{"formula": "BeCd3O4 (beryllium cadmium oxide)", "sg": "P3m1", "xc": "GGA-PBEsol", "remark": "doubtful: the gap is so narrow that the bands may be crossed or inverted", "calculated energy band gap [eV]": 0.14}
{"formula": "intermetallic Pt3Fe", "sg": "P4/mmm", "case": "+3.6% equibiaxial strain in (001)", "xc": "MACE-MPA-0 (machine-learned potential)", "energy difference ΔE with respect to the unstrained lattice [meV per atom]": 31.32, "mean in-plane stress (negative in compression) [GPa]": 8.383}